Crystal & Case & Theory & Remark & ΔE of ligand uptake [eV] \\
\hline
pristine amorphous Al$_2$O$_3$ surface & reaction Al* + Hhfac(g) → Al(hfac)* + H* (on O) at a top Al atom (originally bonded to 3 O), 1.11 nm² surface cell & rev-vdW-DF2//r2SCAN+rVV10 & not checked against measurements; one patch of a glass that a learned potential made & -2.87 \\
Cu$_2$O(111) at zero adsorbate coverage & reaction Cu* + CH3COOH(g) → Cu(CH3COO)* + H* (on O) at a top Cu atom (originally bonded to 1 O), 1.24 nm² surface cell & RPBE//r2SCAN+rVV10 & not checked against measurements; a state may be metastable; another spin state is close in energy; its electronic state is in doubt & -0.79 \\
α-AlF$_3$(01$\bar{1}$2) plus one AlF$_3$ unit & reaction Al* + F* + Zn(C2H5)2(g) → Al(C2H5)* + ZnF(C2H5)(g) at the added Al atom (originally bonded to 5 F), 1.92 nm² surface cell & r2SCAN+rVV10 & not checked against measurements & 0.64 \\
fluorinated β-phase Ga$_2$O$_3$(010) with 11.6 F per square nanometre & reaction Ga(CH3COO)2* + F* + CH3COOH(g) → Ga(CH3COO)3* + HF(g) at a top Ga atom (originally bonded to 3 F and 2 O), 1.37 nm² surface cell & r2SCAN+rVV10 & not checked against measurements; a state may be metastable; the surface is metastable, as it has a lower form & 0.26 \\
($\bar{1}$11) surface of β-ZrF$_4$ & reaction ZrBr* + F* + SiBr4(g) → ZrBr2* + SiFBr3(g) at a top Zr atom (originally bonded to 6 F), 1.80 nm² surface cell & HSE06-D3(BJ)//r2SCAN+rVV10 & not checked against measurements; a state may be metastable & -0.03 \\
α-cristobalite SiO2(101) with 4.9 F per nm² & reaction Si* + F* + SiCl4(g) → SiCl* + SiFCl3(g) at a top Si atom (originally bonded to 3 O and 1 F), 1.63 nm² cell & HSE06-D3(BJ)//r2SCAN+rVV10 & not checked against measurements & -0.02 \\
LaCl$_3$(10$\bar{1}$0) slab & reaction La(NH3)* + NH3(g) → La(NH3)2* at a top La atom (originally bonded to 8 Cl), 1.96 nm² surface cell & rev-vdW-DF2//r2SCAN+rVV10 & not checked against measurements; a state may be metastable & -0.53 \\
HfF$_4$(100) slab & reaction Hf(py)* + pyridine(g) → Hf(py)2* (py = pyridine) at a top Hf atom (originally bonded to 6 F), 1.52 nm² surface cell & RPBE//r2SCAN+rVV10 & not checked against measurements; a state may be metastable & 0.11 \\